Computed values

compound  space group  method  incompressibility [GPa]
Ca$_2$TiRh$_4$As$_3$  #115  r²SCAN  134
rubidium chromate  #62  r²SCAN  28
SrSn3O4  P-62c  r²SCAN  44
Gd2Hf2O7  Fd-3m  r²SCAN  182
Mn3O4F2  C2/m  r2SCAN+U  188
V$_5$CrRu$_2$  #139  r²SCAN  213
Hg$_2$GeSe$_4$  #82  r2SCAN+rVV10  39
CaCuSi4O10  P4/ncc  r²SCAN  110
MgIrZn$_2$  #139  r²SCAN  137
Ba$_2$CuGe$_3$  #69  r²SCAN  52
La2Pd4AlSi3  P-4m2  r²SCAN  125
SrCa$_2$LaPd  #123  r²SCAN  29
Sc$_2$NiIrGa$_4$  #38  r²SCAN  126
Ba$_2$Ca$_3$Al$_5$Sn  #187  r²SCAN  39
Ba$_2$BiGaO$_6$  #225  r²SCAN  137
Cr$_3$MnRh$_4$  #139  r²SCAN  183
Nd$_6$Pd$_{13}$Zn$_4$  #229  r²SCAN  114
VNiRh$_6$  #139  r²SCAN  271
Na2Ge2S5  Cmcm  r²SCAN  20
Ni$_9$Ge$_2$Sb  #123  r²SCAN  205
Nb$_3$Au$_2$  #139  r²SCAN  188
Ti$_2$FeRhSb$_2$  #160  r²SCAN  124
GaCrS$_3$  #15  r²SCAN  84
Ni$_3$RuSi$_2$  #26  r²SCAN  234